First-principles data

the gas-phase reaction SiMe3(NEt2) → SiMe3 + NEt2 was studied in a collision-limit estimate on PBE0-D3(BJ) (remark: not checked against measurements), where its log10 of an upper bound on the high-pressure rate constant in s⁻¹ (200 °C) equals -21.0, its log10 of an upper bound on the high-pressure rate constant in s⁻¹ (300 °C) equals -13.9 and its log10 of an upper bound on the high-pressure rate constant in s⁻¹ (400 °C) equals -9.0.